Simulation summary

Crystal  Symmetry  System  Method  Remark  Result
ZrTiAs2Br2  -  ultrathin sheet  r2SCAN  -  vacuum work function 5.12 eV
BaPbZrSnO6  P4mm  at 5 GPa  PBEsol  doubtful  hole conductivity effective mass (directional harmonic mean) 1.719 m0
YSc3In2N6  Cm  -  PBE  doubtful  hole conductivity effective mass (directional harmonic mean) 0.805 m0
In3Bi  Fm-3m  same cell size and shape as Li3Bi  PBEsol  -  lowest optical-branch frequency at the BZ center (negative for an imaginary mode) 147.2 cm^-1